We ran optPBE-vdW on Ti3VPd8 (space group C2/m) (remark: doubtful: it includes the strain energy of another functional's geometry) and found that its ΔEf is -0.53 eV atom⁻¹.
We ran vdW-DF2 on V3Mn2ReCo3Pt3 (space group P-1) (remark: doubtful: it includes the strain energy of another functional's geometry) and found that its ΔEf is -0.23 eV atom⁻¹.
We ran optB88-vdW on Nb6VPt (space group I4/mmm) (remark: doubtful: it includes the strain energy of another functional's geometry) and found that its ΔEf is -0.16 eV atom⁻¹.
We ran HSE06 on SnPbSi8Ge8C2 (space group P1) and found that its ΔEf is 0.27 eV atom⁻¹.
We ran SevenNet-0 (machine-learned potential) on NpOSe (space group P4/nmm) and found that its ΔEf is -2.20 eV atom⁻¹.
When Mo2IrCo (space group P4/mmm) is calculated with PET-OMat-S (machine-learned potential), the ΔEf is -0.12 eV atom⁻¹.
We ran MACE-MPA-0 (machine-learned potential) on V2Fe3S4 (space group Cm) and found that its ΔEf is -0.51 eV atom⁻¹.
We ran HSE06 on SrAuZn3 (space group I4mm) (remark: doubtful: it includes the strain energy of another functional's geometry) and found that its ΔEf is -0.35 eV atom⁻¹.
We ran r2SCAN+D3(BJ) on a sheet of HfTaV2S8 (space group P2/m) (1-layer) and found that its ΔEf is -1.23 eV atom⁻¹.
We ran r2SCAN on Y2S2Se (space group Immm) and found that its ΔEf is -2.37 eV atom⁻¹.
We ran r2SCAN on Cd2Hg4S3Se3 (space group Cm) and found that its ΔEf is -0.42 eV atom⁻¹.
We ran PBEsol on Y2GaTe (space group Cmcm) and found that its ΔEf is -1.09 eV atom⁻¹.
We ran SevenNet-0 (machine-learned potential) on BeZn3S2Se2 (space group R3m) and found that its ΔEf is -0.78 eV atom⁻¹.
When MgCd4SeTe4 (space group Cm) is calculated with PBEsol, the ΔEf is -0.50 eV atom⁻¹.
When In2Si2O7 (space group C2/m) is calculated with HSE06 (remark: doubtful: it includes the strain energy of another functional's geometry), the ΔEf is -2.40 eV atom⁻¹.
We ran r2SCAN+SOC on LaRhPF (space group P4/nmm) (remark: doubtful: it includes the strain energy of another functional's geometry) and found that its ΔEf is -2.36 eV atom⁻¹.
We ran MACE-MPA-0 (machine-learned potential) on UCoGe (space group Pnma) and found that its ΔEf is -0.36 eV atom⁻¹.
When SrCuMnTe3 (space group P21/m) is calculated with r2SCAN, the ΔEf is -0.84 eV atom⁻¹.
We ran PBEsol on Be2Hf (space group P6/mmm) and found that its ΔEf is -0.16 eV atom⁻¹.
When a sheet of RuSe2 (space group C2/m) (1-layer) is calculated with PET-OMat-S (machine-learned potential) (remark: doubtful: it includes the strain energy of another functional's geometry), the ΔEf is -0.33 eV atom⁻¹.
We ran LDA on Ga2Al3As4Sb (space group Imm2) (remark: doubtful: it includes the strain energy of another functional's geometry) and found that its ΔEf is -0.36 eV atom⁻¹.
We ran r2SCAN+rVV10 on TiMnSe4 (space group C2/m) and found that its ΔEf is -0.97 eV atom⁻¹.
When Sc2SbSe (space group Pnma) is calculated with r2SCAN, the ΔEf is -1.51 eV atom⁻¹.
When VNi5 (space group C2/m) is calculated with N12 (remark: doubtful: it includes the strain energy of another functional's geometry), the ΔEf is -0.16 eV atom⁻¹.
When HfTi2Te4Se2 (space group C2/c) is calculated with r2SCAN+D3(BJ), the ΔEf is -1.03 eV atom⁻¹.
When Rb2CdNiF6 (space group Fm-3m) is calculated with AM05 (remark: not the ground state; doubtful: it includes the strain energy of another functional's geometry), the ΔEf is -2.22 eV atom⁻¹.
We ran r2SCAN on NiSn4 (space group P4/nbm) (remark: doubtful: it relaxed to a cell whose proportions differ from the given one's by over 8%) and found that its ΔEf is -0.01 eV atom⁻¹.
We ran MACE-MPA-0 (machine-learned potential) on BaSrPd2P2 (space group P-3m1) and found that its ΔEf is -0.98 eV atom⁻¹.
When EuRhAl4SiGe (space group I4/mmm) is calculated with PBEsol, the ΔEf is -0.62 eV atom⁻¹.
We ran rev-vdW-DF2 on Ti2TaNbN4 (space group I4/mmm) (remark: doubtful: it includes the strain energy of another functional's geometry) and found that its ΔEf is -1.63 eV atom⁻¹.
When Hg2ZnS3 (space group Cmc21) is calculated with r2SCAN, the ΔEf is -0.48 eV atom⁻¹.
We ran LDA on LaZnAl (space group C2/m) (remark: doubtful: it includes the strain energy of another functional's geometry) and found that its ΔEf is -0.42 eV atom⁻¹.